Computed values

formula & space group & system & functional & result \\
\hline
InBP2 & R3m & - & revPBE+D3(BJ) & DOS within ~0.4 eV of E$_{F}$ 0.091 states/eV per atom \\
ruthenium ditelluride (RuTe$_{2}$) & - & slab model of the (010) surface, about 13 Å thick, with Se for the outermost Te & HSE06 & electron affinity (EA) 4.5 eV \\